First-principles data

zincblende GeSi (F4̄3m), Rh_Si by r2SCAN -> distance from the Rh atom to its nearest neighbour, Ge (charge -1) 2.32 Å, displacement of the Rh atom from the lattice site (charge -1) 0.28 Å